## amorphous Ga-Zn mixed oxide with a molar Ga-to-Zn ratio of 2:1, Ga atom (neighbours O at 1.88, 1.92, 1.99 and 2.00 Å; nearest metal Ga at 2.91 Å; 1.65 Å from the defect) with the most spin in its sphere at an O vacancy (charge +1; the missing O was bonded to 2 Ga and 1 Zn; nearest metals Ga at 1.6 Å, Zn at 1.8 Å, Ga at 3.1 Å, Zn at 3.3 Å and Ga at 3.5 Å)
HSE06 on r2SCAN geometries results
remark: not checked against measurements; a learned potential made the glass; this method's Ga and In couplings were 30 to 70% too small in two measured radicals; the isotropic part lacks core polarization; this form is never the stable one in HSE06
⁶⁹Ga Fermi-contact hyperfine constant: 2337 MHz
gallium-69 principal hyperfine value of least magnitude: 2283 MHz
intermediate-magnitude ⁶⁹Ga A-tensor principal component: 2284 MHz
largest-magnitude principal value of the ⁶⁹Ga hyperfine tensor: 2445 MHz

## amorphous Ga-Zn mixed oxide with a molar Ga-to-Zn ratio of 1:2, metal with the most spin at an O vacancy holding one H (charge 0; with one electron trapped on metals)
HSE06 on r2SCAN geometries results
remark: not checked against measurements; a learned potential made the glass; this method's Ga and In couplings were 30 to 70% too small in two measured radicals; the isotropic part lacks core polarization; such forms are almost never the stable ones; most sites may ionize in a larger cell
mean isotropic hyperfine constant a_iso for ⁶⁹Ga over 16 sites where that is Ga: 2318 MHz
lowest isotropic hyperfine constant a_iso for ⁶⁹Ga of 16 sites where that is Ga: 1173 MHz
maximum isotropic ⁶⁹Ga HFC over 16 sites where that is Ga: 3328 MHz
variation (1σ) of the isotropic hyperfine coupling constant of the ⁶⁹Ga nucleus over 16 sites where that metal is Ga: 664 MHz

## low-density amorphous InGaZnO4 (5.24 g/cm³), Ga atom (neighbours O at 1.82, 1.84, 1.84 and 1.87 Å; nearest metal Ga at 3.08 Å; 4.58 Å from the defect) at an O vacancy holding one H (charge 0; as H on metal; the missing O was bonded to 1 In, 1 Ga and 1 Zn; nearest metals In at 1.5 Å, Ga at 1.8 Å, Zn at 2.2 Å, Zn at 3.4 Å and Zn at 3.5 Å)
HSE06 on r2SCAN geometries results
remark: not checked against measurements; a learned potential made the glass; this method's Ga and In couplings were 30 to 70% too small in two measured radicals; the isotropic part lacks core polarization; this form is never the stable one in HSE06
⁶⁹Ga Fermi-contact hyperfine constant: 74.6 MHz
gallium-69 principal hyperfine value of least magnitude: 70.9 MHz
intermediate-magnitude ⁶⁹Ga A-tensor principal component: 71.3 MHz
largest-magnitude principal value of the ⁶⁹Ga hyperfine tensor: 81.6 MHz